{"compound": "freestanding (111)-oriented monoclinic Hf0.5Zr0.5O2 (P21/c) thin film with a thickness of 5 cation layers", "system": "Hf/Zr in alternate layers, double-sided adsorption, 1 H2O per side, cell area 49 Å²", "method": "r2SCAN on r2SCAN+rVV10 geometries", "remark": "not checked against measurements", "total energy referenced to the bulk monoclinic (P21/c) crystal and isolated H2O molecules at T = 0 K [meV per cation]": 264.4}
{"compound": "gas-phase ion-pair formation e⁻ + SiF3(SMe) → SiF3⁻ + SMe⁺ + e⁻", "method": "PBE0-D3(BJ)//ωB97X-D3(BJ)", "remark": "not checked against measurements", "0 K thermochemical threshold energy [eV]": 10.70}
{"compound": "an isolated pair of neutral Kr and Ta atoms", "system": "lowest electronic state found, relative to the separate atoms", "method": "scalar-relativistic ωB97M-V", "remark": "not checked against measurements", "pair potential V(r) at r = 0.8 Å [eV]": 547.2, "pair potential V(r) at r = 0.9 Å [eV]": 342.1, "pair potential V(r) at r = 1 Å [eV]": 219.6}
{"compound": "CF2 adsorbed on α-quartz SiO2(0001) with 9.7 geminal silanols per nm²", "system": "coverage 0.70 per nm², intact", "method": "r2SCAN+rVV10", "remark": "at best metastable, as a reacted form is lower in r2SCAN+rVV10", "surface deformation energy [eV]": 0.21, "distortion energy of the adsorbate, E_dist,ads [eV]": 0.01, "E_int between the deformed adsorbate and surface [eV]": -0.58, "nonlocal correlation contribution to the adsorption energy (dispersion) [eV]": -0.11, "change in vibrational zero-point energy (ZPE) due to adsorption [eV]": 0.06, "maximum harmonic frequency of the adsorbate [cm-1]": 1265}
{"compound": "adsorbate-free rutile-type SnO2(110)", "system": "reaction Sn* + WF6(g) → [1 W in Sn's place, with 2 F adsorbed]* + SnF4(g) at a top Sn atom (originally bonded to 5 O), lateral cell area of 1.29 nm²", "method": "HSE06-D3(BJ)//r2SCAN+rVV10", "remark": "not checked against measurements; sensitive to the slab's thickness", "ΔE of the conversion reaction [eV]": 1.00}
{"compound": "a-Al2O3 slab with 7.2 surface OH per nm²", "system": "bis(ethylbenzene)molybdenum adsorbed on a full inhibitor layer of (dimethylamino)trimethylsilane (bound by SiMe3(NMe2) + H* → SiC3H9* + C2H7N; 2.7 per nm²), lateral cell area: 1.11 nm²", "method": "transition-state theory on optB88-vdW//r2SCAN+rVV10", "remark": "not checked against measurements; crowded by its periodic images; one patch of a glass that a learned potential made; the slab has a lower form; with estimated vibrations", "kB T² d ln k_des/dT for molecular desorption at 250 °C [eV]": 1.05, "log10(k_des/s⁻¹) for molecular desorption at 150 °C": 5.9, "log10(k_des/s⁻¹) for molecular desorption at 250 °C": 8.3, "log10(k_des/s⁻¹) for molecular desorption at 350 °C": 9.9}
{"compound": "AlN", "system": "(C_N–H_i) defect complex, charge 0, Cs symmetry, atom: the defect's H, with 1 C as neighbours", "method": "DFT-r2SCAN", "largest wavenumber from the one-atom partial Hessian (rest of the lattice frozen) [cm-1]": 2951, "middle principal Einstein frequency of the atom with the rest of the lattice held fixed [cm-1]": 816, "Einstein wavenumber along the softest principal axis (all other atoms fixed) [cm-1]": 775}
{"compound": "Si0.5Ge0.5(100)-(2×1), with one F on each dimer atom", "system": "etch step (*Si)2(*SiF)GeF + HF(g) → (*Si)2GeF2 + *SiHF (HF breaking the Ge-Si dimer bond), reactant-state bonds at one Ge centre: r(Ge–F) = 1.74 Å, r(Ge–Si) = 2.40/2.41/2.46 Å, cell area = 1.22 nm²", "method": "r2SCAN+rVV10", "remark": "one random arrangement of the alloy", "interatomic Ge-F distance in the activated complex (bond made by the reaction) [angstrom]": 2.08, "interatomic Si-H distance in the activated complex (bond made by the reaction) [angstrom]": 2.14, "r(F-H) at the TS, bond broken [angstrom]": 1.00, "r(Ge-Si) at the TS, bond broken [angstrom]": 3.15, "lower bound for the TS imaginary mode (magnitude) [cm-1]": 210}
{"compound": "polar orthorhombic (Pca21) ZrO2 with Gd on 12.5% of the cation sites, Ge on 6.25% of the cation sites and compensating vacancies on 3.12% of the O sites", "system": "stress-free, one quasi-random Zr26Gd4Ge2O62 cell", "method": "DFT-HSE06", "remark": "the polar phase is strongly distorted", "⟨ε^S⟩, static relative permittivity": 31.1, "clamped static relative permittivity along a (long axis)": 21.7, "static dielectric constant along b at fixed strain": 28.3, "low-frequency dielectric constant along [001], the polar axis, at constant strain": 43.4}
{"compound": "Al_Hf–V_O complex at the 180° (010) domain wall in orthorhombic Pca2_1 HfO2", "system": "with the tetragonal pattern reversed and the polar layers in register, which is locally Pbca, charge +1, defect at (0, 0, 0) and (0.25, -0.25, -0.25) of the non-polar parent's cell, 3-fold O site, one defect per 53 Å² of wall, wall moving with oxygen staying in its cation tetrahedron", "method": "PBEsol on r2SCAN+rVV10 geometries", "remark": "not checked against measurements", "domain-wall propagation barrier in the absence of the defect, at equal wall area [eV]": 1.937}
{"compound": "Al(CH3)ClF on the Al/Rh-terminated (110) surface of RhAl", "method": "optB88-vdW//rev-vdW-DF2", "remark": "the same calculation in rev-vdW-DF2 missed its lab check; some starts fell apart, so it may be short-lived", "surface binding energy of the adsorbate, Eb (negative if bound) [eV]": -1.92, "formation energy (reference states: Al(s), CH4(g), HCl(g), HF(g), H2(g)) [eV]": -3.98}
{"compound": "isolated system of one neutral nitrogen atom and one neutral lead atom", "system": "pair energy minus the sum of the isolated-atom energies, lowest state found", "method": "scalar-relativistic MP2", "remark": "not checked against measurements; lacks spin-orbit coupling, which matters here", "pair potential V(r) at r = 1.4 Å [eV]": 7.309, "pair potential V(r) at r = 1.5 Å [eV]": 3.026, "pair potential V(r) at r = 1.6 Å [eV]": 0.575, "pair potential V(r) at r = 1.8 Å [eV]": -1.113}